Calculated properties

compound & case & theory & remark & activation barrier (from the adsorbed state) [eV] & transition-state energy (relative to the separated reactants) [eV] & reverse barrier (from the adsorbed products) [eV] \\
\hline
Ge(111) with a single hydrogen atom chemisorbed on each first-layer germanium atom & etch step (*Ge)GeH2Cl + HF(g) → *GeH + GeH2ClF(g) (HF breaking the last Ge-Ge back bond), 1.25 nm² cell & HSE06-D3(BJ)//r2SCAN+rVV10 with a CCSD(T) cluster correction & r2SCAN+rVV10 missed its lab check on barriers & 2.26 & 2.02 & 2.02 \\